Computed values

C2H2* → CHC* + H* on the Si-terminated tetragonal WSi2(112) surface by RPBE//rev-vdW-DF2 => activation barrier from the adsorbed reactant 0.91 eV, energy of the transition state relative to the gas-phase reactant -0.68 eV
Si2H6(a) → SiH3SiH2(a) + H(a) on the Ru(0001) surface with a preadsorbed silicon density of 11.8 atoms/nm², 1.02 nm² cell by RPBE//rev-vdW-DF2 (remark: the layer has a lower arrangement that the search missed; the reactant is unbound in this method, so this means little) => activation barrier from the adsorbed reactant 0.28 eV
dissociation of adsorbed Mo(CO)3 into adsorbed Mo(CO)2 and CO on the Si-terminated (112) surface of tetragonal MoSi2 by rev-vdW-DF2 (remark: this method missed its lab check) => activation barrier from the adsorbed reactant 0.72 eV
Mo(NH2)I2* → Mo(NH2)I* + I* on the Mo/N-terminated β-Mo2N(001) surface by RPBE//rev-vdW-DF2 (remark: the program warned about an electronic state) => activation barrier from the adsorbed reactant 0.12 eV
*SiCl2CH2CHCH2 → *CH2CHCH2 + *SiCl2 on the Si-terminated (111) facet of CoSi2 by r²SCAN+rVV10//rev-vdW-DF2 (remark: the same calculation in rev-vdW-DF2 missed its lab check) => activation barrier from the adsorbed reactant 0.78 eV
Pt–I bond breaking in PtI* to yield Pt* and I* on Si-terminated PtSi(011) (crystal axes b < a < c) by r²SCAN+rVV10//rev-vdW-DF2 (remark: the same calculation in rev-vdW-DF2 missed its lab check) => activation barrier from the adsorbed reactant 0.20 eV
decomposition of adsorbed Al(CH3CH(CH2)CH3)F to adsorbed AlF and CH3CH(CH2)CH3 on the Al/Ni termination of NiAl(110) by optB88-vdW//rev-vdW-DF2 (remark: the same calculation in rev-vdW-DF2 missed its lab check) => activation barrier from the adsorbed reactant 0.88 eV
decomposition of adsorbed Ta(NH3)F to adsorbed Ta(NH3) and adsorbed F on the nitrogen-terminated (10-11) face of ε-TaN by RPBE//rev-vdW-DF2 => activation barrier from the adsorbed reactant 1.08 eV